Computed values

Crystal & Symmetry & Case & Theory & d(Al–As) of the most stretched bond at tensile strain ε = 0% [Å] & d(Al–As) of the most stretched bond at tensile strain ε = 1% [Å] & d(Al–As) of the most stretched bond at tensile strain ε = 2.5% [Å] & d(Al–As) of the most stretched bond at tensile strain ε = 5% [Å] & d(Al–As) of the most stretched bond at tensile strain ε = 7.5% [Å] & d(Al–As) of the most stretched bond at tensile strain ε = 10% [Å] \\
\hline
AlAs & No. 216 & [110] tensile deformation with full transverse and shear relaxation & r²SCAN & 2.457 & 2.466 & 2.478 & 2.500 & 2.523 & 2.549 \\